First-principles data

| Formula | Symmetry | Theory | Result |
|---|---|---|---|
| Y2SnTe | R-3m, #166 | r²SCAN+rVV10 | volume per atom 30 Å^3/atom |
| Sr5In4Ga | P4/mmm | r2SCAN | avg. Bader charge (Sr) 1.28 e; avg. Bader charge (In) -1.26 e; avg. Bader charge (Ga) -1.33 e |
| UPd5Al2 | I4/mmm | r2SCAN | avg. Bader charge (U) 1.58 e; avg. Bader charge (Pd) -1.08 e; avg. Bader charge (Al) 1.91 e |
| V2MnRh3 | Cmmm, #65 | r2SCAN | E_form -0.4 eV per atom |